First-principles data

With r2SCAN, we obtain for NbW2C in Cmcm (remark: without LO-TO splitting) a highest zone-center phonon frequency of 523 cm⁻¹.

With r²SCAN+SOC, we obtain for ordered SrLaNa0.5Li0.5SSe2 in Amm2 a hole mass (harmonic mean over directions) of 0.871 m_e.

With HSE06, we obtain for Ca4Pd4LiZn in C2/m a formation energy of -0.73 eV per atom.

Calculations on Cu2CdSnSe2Te2 in Fmm2 with PET-OMAD-S (machine-learned potential) yield a formation energy of -0.23 eV per atom.

Calculations on In5Si in P2/m with r²SCAN+D3(BJ) yield a density of states within about 0.4 eV of the Fermi level of 0.456 states/eV per atom.

With HSE06, we obtain for Sc2YAlO6 in R-3 a calculated band gap of 6.14 eV.

With PBEsol+DMFT, we obtain for Ni3Cu2Ga in P2/m a largest lasting moment of a d shell in the paramagnet of 0.103 μB, a largest instantaneous moment of a d shell of 0.982 μB and a mass enhancement of the quasiparticles of 1.449.

Calculations on TiNi2Al in P6_3/mmc with SevenNet-0 (machine-learned potential) yield a formation energy of -0.61 eV per atom.